Computed values

1. Cd<sub>3</sub>In<sub>3</sub>P<sub>3</sub>SeS<sub>2</sub> [Cm]: DFT (LDA) (remark: doubtful: it includes the strain energy of another functional's geometry) energy of mixing from CdInPS and CdInPSe in the R3m structure -0.169 meV/atom